Simulation summary

When TiWCu [P4/nmm] is calculated with LAK, the near-Fermi-level density of states (DOS, window half-width ≈ 0.2 eV) is 0.473 states/eV per atom.
When YZnIn5 [P4/mmm] is calculated with DFT-r2SCAN, the near-Fermi-level density of states (DOS, window half-width ≈ 0.2 eV) is 0.386 states/eV per atom.